Crystal, System, Method, Remark, Result
monoclinic (P21/c) ZrO2 with La on 12.5% of the cation sites and W on 6.25% of the cation sites, "stress-free, one quasi-random Zr26La4W2O64 cell", r2SCAN+rVV10, the monoclinic phase is strongly distorted, mean net Bader charge of La 2.16 e; mean net Bader charge of Zr 2.68 e; mean net Bader charge of W 3.15 e; mean net Bader charge of O -1.32 e
"lanthanum-doped HfO2, antipolar orthorhombic phase (Pbca), 12.5% of cation sites doped, 3.12% of oxygen sites vacant as compensation", "on a (001) polar-phase template at +2% epitaxial strain, in its own energetically favored orientation, one Hf28La4O62 quasirandom configuration", r2SCAN+rVV10, -, mean net Bader charge of La 2.15 e; mean net Bader charge of Hf 2.72 e; mean net Bader charge of O -1.37 e